{"compound": "rhombohedral ZnInGaO4", "space_group": "R3m, #160", "system": "Be on the Ga site (BeGa), ordered structure, -1 charge state", "method": "DFT (PBEsol)", "remark": "its small supercell probably lowers the symmetry", "distance from Be to O (the nearest O) [Å]": 1.62, "stretching force constant between Be and O (the nearest O) [eV/Å²]": 6.6, "distance from Be to O (the 2nd nearest O) [Å]": 1.74, "stretching force constant between Be and O (the 2nd nearest O) [eV/Å²]": 0.9, "distance from Be to O (the 3rd to 4th nearest O) [Å]": 1.75, "stretching force constant between Be and O (the 3rd to 4th nearest O) [eV/Å²]": 0.6}
{"compound": "α-Al2O3", "space_group": "R-3c", "system": "Be on Al's site, charge +3, Be relaxed off the site", "method": "HSE06 hybrid DFT", "distance from Be to O (the 4th nearest O among the neighbors of Be and of its starting site) [Å]": 1.71, "stretching force constant between Be and O (the 4th nearest O among the neighbors of Be and of its starting site) [eV/Å²]": 4.5, "distance from Be to O (the 5th nearest O among the neighbors of Be and of its starting site) [Å]": 2.42, "stretching force constant between Be and O (the 5th nearest O among the neighbors of Be and of its starting site) [eV/Å²]": 1.2, "distance from Be to O (the 6th nearest O among the neighbors of Be and of its starting site) [Å]": 2.51, "stretching force constant between Be and O (the 6th nearest O among the neighbors of Be and of its starting site) [eV/Å²]": 1.0}